Crystal & Space group & System & Method & Result & experiment \\
\hline
YSiI & P-3m1, No. 164 & - & r²SCAN+rVV10 & density 4.92 g/cm³; cohesive energy 4.71 eV/atom; states at Fermi level 0.26 per eV per atom & - \\
Ra$_{2}$BaPoO$_{6}$ & Fm-3m, No. 225 & - & r²SCAN & density 7.92 g/cm³; energy above competing phases 4 meV/atom; cohesive energy 4.61 eV/atom & - \\
Li$_{11}$Co$_{6}$O$_{18}$ & Fdd2, No. 43 & - & r²SCAN+U & density 4.19 g/cm³; energy above competing phases 46 meV/atom & - \\
Cr3RhN & Pm-3m & no spin & r²SCAN & density 8.37 g/cm³; cohesive energy 4.22 eV/atom; states at Fermi level 1.38 per eV per atom & - \\
KSeO3 & P321 & - & r²SCAN & density 2.77 g/cm³; energy above competing phases 126 meV/atom; cohesive energy 3.55 eV/atom & - \\
SiOCl$_{2}$ & C2/m, No. 12 & - & r²SCAN+D4 & density 1.92 g/cm³; energy above competing phases 197 meV/atom & - \\
Yb2Al3Sn3 & Pmmm & - & r²SCAN & density 7.44 g/cm³; energy above competing phases 42 meV/atom; cohesive energy 3.44 eV/atom; states at Fermi level 0.55 per eV per atom & - \\
iron monosilicide & I-4m2, No. 119 & - & r²SCAN & density 5.28 g/cm³; energy above competing phases 474 meV/atom; cohesive energy 4.47 eV/atom; states at Fermi level 0.52 per eV per atom & FeSi (P213): density = 6.1 g/cm³ \\
2H-BaCoO3 & P63/mmc & - & r²SCAN+U+rVV10 & density 6.23 g/cm³; energy above competing phases -38 meV/atom & density = 6.1 g/cm³ (BaNiO3 type) \\
Sc$_{4}$Hf$_{4}$Ni$_{2}$Al$_{9}$ & P-6m2, No. 187 & spin polarisation off & r²SCAN & density 6.27 g/cm³; cohesive energy 4.91 eV/atom; states at Fermi level 0.83 per eV per atom & - \\
LiMn$_{6}$Sb$_{6}$ & P-62m, No. 189 & - & r²SCAN & density 6.53 g/cm³; energy above competing phases 55 meV/atom; cohesive energy 3.03 eV/atom; states at Fermi level 0.40 per eV per atom & - \\
Sc2NiSi2 & P4/mbm & - & GGA-PBE & density 4.23 g/cm³; energy above competing phases 68 meV/atom; cohesive energy 5.23 eV/atom; states at Fermi level 0.49 per eV per atom & - \\